Simulation summary

[r2SCAN+U] Mg14CdFeSi8O32 in P-1: volume = 10.5 Å³ per atom
[DFT-r2SCAN] Sr4Mg3Au in P4/mmm: volume = 34.1 Å³ per atom